Within rev-vdW-DF2, the reaction Si2H6* → 2 SiH3* on Si-terminated IrSi(011) (axes b < a < c) precovered with 5.1 F per nm² (slab cell with a surface area of 1.57 nm²) (remark: this method missed its lab check on clean surfaces' barriers; only an estimate, as no saddle converged; further bonds break past the saddle) is found to have an E_a of the reverse step, with the products adsorbed apart as the reference of 3.16 eV. Within optB88-vdW//rev-vdW-DF2, the reaction Si3H8* → SiH3SiHSiH3* + H* on Si-terminated tetragonal WSi2(112) precovered with 4.8 CH3 per nm² (slab cell with a surface area of 1.24 nm²) (remark: the same calculation in rev-vdW-DF2 missed its lab check on clean surfaces' barriers; the layer rearranges into a higher form than its reference, and a lower one may exist; the barrier may be too high, as the path starts above the reactants' lowest state; the surface itself rearranges) is found to have an E_a of the reverse step, with the products adsorbed apart as the reference of 1.22 eV. the reaction CuCl* → Cu* + Cl* on Al-terminated θ-CuAl2(001) precovered with 19.2 H per nm² (slab cell with a surface area of 1.46 nm²) was studied in optB88-vdW//rev-vdW-DF2 (remark: the same calculation in rev-vdW-DF2 missed its lab check on clean surfaces' barriers; the surface itself rearranges; the barrier may be too high, as the path starts above the reactants' lowest state; the saddle has no imaginary mode on a rigid slab; the layer rearranges into a higher form than its reference, and a lower one may exist; the saddle is mainly another motion than the bond's breaking), where its E_a of the reverse step, with the products adsorbed apart as the reference equals 0.60 eV. Al(CH3)3* → Al(CH3)2* + CH3* on PF3-precovered (3.0 nm⁻²) Al/Rh-terminated RhAl(110) (slab cell with a surface area of 1.01 nm²) was studied in r2SCAN+rVV10//rev-vdW-DF2 (remark: the same calculation in rev-vdW-DF2 missed its lab check on clean surfaces' barriers), where its E_a of the reverse step, with the products adsorbed apart as the reference equals 0.46 eV and its apparent activation barrier, referenced to the gas-phase reactant equals -1.52 eV. Within optB88-vdW//rev-vdW-DF2, decomposition of SiHCl3* to SiHCl2* + Cl* on Co/Si-terminated CoSi(100) preloaded with 1.9 (EtCp)/nm² (slab cell with a surface area of 1.56 nm²) (remark: the same calculation in rev-vdW-DF2 missed its lab check on clean surfaces' barriers; DFT didn't follow the whole path) is found to have an E_a of the reverse step, with the products adsorbed apart as the reference of 1.35 eV. the reaction SiH2Cl2* → SiH2Cl* + Cl* on Ru/Si-terminated CsCl-type RuSi(110) precovered with 3.1 PF3 per nm² (0.97 nm² cell) was studied in RPBE//rev-vdW-DF2 (remark: the barrier may be too high, as the path starts above the reactants' lowest state), where its E_a of the reverse step, with the products adsorbed apart as the reference equals 0.80 eV, its apparent activation barrier, referenced to the gas-phase reactant equals 1.06 eV and its E_TS(covered) − E_TS(clean), both relative to the gas phase equals 0.84 eV. the reaction Si3H8* → SiH3SiHSiH3* + H* on Ni-terminated δ-Ni2Si(100) (axes b < a < c) precovered with 2.9 PF3 per nm² (1.05 nm² cell) was studied in RPBE//rev-vdW-DF2 (remark: the layer rearranges into a higher form than its reference, and a lower one may exist; an adsorbate has partly split), where its E_a of the reverse step, with the products adsorbed apart as the reference equals 0.41 eV. the surface reaction SiH3CH3(a) → SiH2CH3(a) + H(a) on the Si termination of NbSi2(10-12) in the presence of 13.7 preadsorbed Si atoms per nm² (slab cell with a surface area of 1.53 nm²) was studied in RPBE//rev-vdW-DF2 (remark: the layer has a lower arrangement that the search missed), where its E_a of the reverse step, with the products adsorbed apart as the reference equals 1.76 eV and its apparent activation barrier, referenced to the gas-phase reactant equals 1.08 eV. Within r2SCAN+rVV10//rev-vdW-DF2, the reaction Rh(Cp)* → Rh(cyclo[CCHCHCHCH])* + H* on Si-terminated MnP-type RhSi(011) (axes b < a < c) precovered with 15.2 Si per nm² (slab cell with a surface area of 1.58 nm²) (remark: the same calculation in rev-vdW-DF2 missed its lab check on clean surfaces' barriers; the surface itself rearranges; an adsorbed state may be short-lived) is found to have an E_a of the reverse step, with the products adsorbed apart as the reference of 2.24 eV. the formation of 2 NH2* from N2H4* on Ir(211) at a precoverage of 9.1 NH nm⁻² (slab cell with a surface area of 1.09 nm²) was studied in r2SCAN+rVV10//rev-vdW-DF2 (remark: the same calculation in rev-vdW-DF2 missed its lab check on clean surfaces' barriers; the layer rearranges into a higher form than its reference, and a lower one may exist; the barrier may be too high, as the path starts above the reactants' lowest state; the saddle has no imaginary mode on a rigid slab; the barrier may be too low, as DFT didn't follow the whole path), where its E_a of the reverse step, with the products adsorbed apart as the reference equals 2.28 eV. Within rev-vdW-DF2, SiH2Cl2* → SiHCl2* + H* over Si-terminated Mo3Si(110) in the presence of 3.0 CO per nm² (slab cell with a surface area of 1.35 nm²) (remark: this method missed its lab check on clean surfaces' barriers; the top lies below the separated reactants or products) is found to have an E_a of the reverse step, with the products adsorbed apart as the reference of -0.01 eV, an apparent activation barrier, referenced to the gas-phase reactant of -1.34 eV and an E_TS(covered) − E_TS(clean), both relative to the gas phase of 0.07 eV. Within optB88-vdW//rev-vdW-DF2, the ALD surface step H2* + F* → HF* + H* on Ru(0001) with 11.8 nm⁻² of preadsorbed F (slab cell with a surface area of 1.02 nm²) (remark: the same calculation in rev-vdW-DF2 missed its lab check on clean surfaces' barriers; an adsorbed state may be short-lived) is found to have an E_a of the reverse step, with the products adsorbed apart as the reference of 1.79 eV. the reaction NH* → H* + N* on Al/Co-terminated CoAl(110) precovered with 6.6 Al(CH3) per nm² (slab cell with a surface area of 0.91 nm²) was studied in optB88-vdW//rev-vdW-DF2 (remark: the same calculation in rev-vdW-DF2 missed its lab check on clean surfaces' barriers; the barrier may be too high, as the path starts above the reactants' lowest state; the layer rearranges into a higher form than its reference, and a lower one may exist), where its E_a of the reverse step, with the products adsorbed apart as the reference equals 1.52 eV and its E_TS(covered) − E_TS(clean), both relative to the gas phase equals 1.12 eV.